FeWF6 (P-1, No. 2) / r2SCAN+U / volume per atom 13.9 Å³/atom
NaBF4 (P6222) / r2SCAN / elastic shear modulus 15.4 GPa / Young's modulus of elasticity 39 GPa
Ba2MgTeO6 (Fm-3m) / r2SCAN / bulk elastic modulus 126 GPa
Cr2TaWO8 (P2, No. 3) / HSE06 / theoretical Eg^dir 0.64 eV
Eu2PI (R-3m) / PBE / max. atomic moment 6.76 Bohr magnetons / saturation magnetization 1.29 T / absolute value of the spin polarization at EF 97 % / FM stabilisation energy against the most favourable competing order 2 meV per magnetic atom
CuO (Cccm, No. 66) / PBEsol / ΔEf -0.52 eV per atom [measured: CuO (tenorite, C2/c): formation enthalpy -37.6 kcal/mol (298 K)]
Li2PdGa (F-43m, No. 216) / r2SCAN / volume per atom 13.8 Å³/atom
V6Pd (R-3, No. 148) / PBE / net magnetization 0.00 μB per atom
RaHfF6 (P3m1, No. 156) / PBE0 / theoretical Eg^dir 9.91 eV / volumetric mass density 5.69 g cm⁻³ / ΔE vs. competing phases 30 meV atom⁻¹
Ba3Ru2Nb2O12 (P4/mmm) / r2SCAN / max. atomic moment 1.13 Bohr magnetons / saturation magnetization 0.19 T / absolute value of the spin polarization at EF 92 % / FM stabilisation energy against the most favourable competing order 1 meV per magnetic atom
ScMnAl (P4122, No. 91) / r2SCAN / avg. altermagnetic splitting ΔE_avg 0.137 eV / maximum altermagnetic spin splitting 0.62 eV / current spin polarization P (maximized over direction) 22 %
LiCaH3 (Pnma, No. 62) / r2SCAN / volumetric mass density 1.61 g cm⁻³ / ΔE vs. competing phases 18 meV atom⁻¹ / crystal binding energy relative to isolated atoms 2.71 eV per atom